* intermetallic Pd9Al2In in Immm: DFT (r2SCAN) mean distance from Al to its 12 nearest neighbours 2.758 Å